PBEsol predicts that the (001) surface of Mn2Co (I41/amd) (15.6 Å film) (remark: not the ground state; doubtful) has a surface energy of 3.04 J/m2.

r²SCAN predicts that InGa$_{3}$P$_{2}$As$_{2}$ (#8) has a lattice constant a of 13.28 Å, a lattice constant b of 4.005 Å, a lattice constant c of 6.955 Å, a density of 4.882 g/cm³, a mean distance to the nearest neighbour of 2.404 Å and a β of the conventional cell of 99.92 °.

PBEsol gives RhGa$_{4}$ (#114) (remark: without LO-TO splitting) a highest zone-center phonon frequency of 253 cm-1.

r²SCAN predicts that Sb2TaVO8 (Cm) (remark: doubtful) has a mean electron effective mass of 2.61 m_e.

r²SCAN+D3(BJ) predicts that the (0001) face of Cu$_{3}$In (#194) (10.7 Å thin film) has a density of states within about 0.2 eV of the Fermi level of 0.341 states/eV per atom.

PBEsol predicts that a Ti dopant on a Ca site (next to 12 Al, 3 Ba and 1 Ca) in BaCa$_{3}$Al$_{8}$ (#156) (substituted fraction x = 1/9) has a density of states within about 0.4 eV of the Fermi level of 0.532 states/eV per atom, a spin polarisation near the Fermi level of 0.07 %, a net spin moment of the cell of 0.690 μB and a largest spin moment on one atom of 0.603 μB.

PBEsol predicts that the (11-20) face of Nb$_{4}$AuAlC$_{2}$ (#187) (4.7 Å thin film) has a work function of 3.85 eV.

r²SCAN predicts that the (10-10) face of Zr$_{3}$Au$_{3}$Cu$_{2}$ (#189) (17.8 Å thin film) has a mean distance to the nearest neighbour of 2.647 Å, a distance between the film's outermost nuclei of 16.37 Å and a shortest distance between two atoms of 2.530 Å.